DFT results

formula	space group	theory	shear modulus [GPa]	Young's modulus [GPa]
Sr2LaYFe2Al2O11	P4/mmm, #123	r2SCAN+U	93	235
LTT Pr2NiO4	-	r2SCAN+U	50	135
ordered Sr0.5Ca0.5NiO2	I4/mmm, #139	r2SCAN	81.2	200
intermetallic Y5FeNi	Cc, #9	r2SCAN	19	50